Simulation summary

- fluorinated bixbyite Y2O3(111) surface with 3.1 bridging F/nm², etch step *YF + HCl(g) → *YF-Cl + H (on 1 O), where Cl is shared with Y and Y (HCl splitting its H-Cl bond), at a site with one Y that starts bonded to O at 2.21, O at 2.27, O at 2.30, O at 2.32, O at 2.34 and F at 2.40 Å, 1.94 nm² cell: HSE06-D3(BJ)//r2SCAN+rVV10 calculated pre-reaction bandgap of the thin slab with surface states 5.15 eV, highest occupied orbital energy of the initial slab on the absolute vacuum scale -6.79 eV, slab LUMO energy vs. vacuum before the reaction step -1.63 eV, calculated gap between the highest occupied and lowest unoccupied levels of the thin slab with adsorbed products, including surface states 5.20 eV
- bixbyite In2O3(111), hydroxylated, bridging OH at 3.4 per nm², etch step *In + *OH + HBr(g) → *In-Br + H2O(g) (HBr turning OH into H2O), supercell cross-section 1.78 nm²: HSE06-D3(BJ)//r2SCAN+rVV10 calculated pre-reaction bandgap of the thin slab with surface states 2.70 eV, highest occupied orbital energy of the initial slab on the absolute vacuum scale -6.47 eV, slab LUMO energy vs. vacuum before the reaction step -3.77 eV, calculated E_LUMO − E_HOMO of the reacted thin slab (surface states counted, any gas product removed) 2.67 eV, highest occupied eigenvalue of the reacted slab, referenced to the vacuum level, with no gas-phase products present -6.72 eV, vacuum-referenced energy of the slab's lowest unoccupied state after reaction and desorption of any volatile product -4.05 eV
- bare AlN (11-20) surface, neutral Be atom on Al's site, slab area 1.07 nm² per cell: HSE06-D3(BJ)//r2SCAN+rVV10 (remark: includes a rearrangement of the surface; its k-points omit Γ, so the gap may be too wide) calculated gap of the thin slab with its surface states (with Be in the fourth atomic layer) 1.69 eV, highest occupied level of the slab (with Be in the fourth atomic layer, relative to vacuum) -6.33 eV, lowest unoccupied level of the slab (with Be in the fourth atomic layer, relative to vacuum) -4.64 eV, calculated gap of the thin slab with its surface states (with Be in the fifth atomic layer) 1.72 eV, highest occupied level of the slab (with Be in the fifth atomic layer, relative to vacuum) -6.56 eV, lowest unoccupied level of the slab (with Be in the fifth atomic layer, relative to vacuum) -4.83 eV
- hydroxylated α-cristobalite SiO2(101) (single silanols, 4.9 OH/nm²), reaction O-BCl2* + H2 → O-BHCl* + HCl (co-reactant's ligand exchange; following O-H* + BCl3 → O-BCl2* + HCl; the grafted B is bonded to one O of the surface), slab area 1.63 nm² per cell: HSE06-D3(BJ)//r2SCAN+rVV10 calculated pre-reaction bandgap of the thin slab with surface states included 7.48 eV, top of the slab's occupied states referenced to vacuum before the step -8.95 eV, energy of the slab's lowest unoccupied state relative to the vacuum level before reaction -1.47 eV, calculated electronic gap of the thin slab model with its surface states in the TS structure 7.29 eV, calculated thin-slab band gap with surface states for the product surface after any gaseous product has desorbed 7.64 eV, E_HOMO (slab, vs. vacuum, after reaction, any gas product removed) -9.07 eV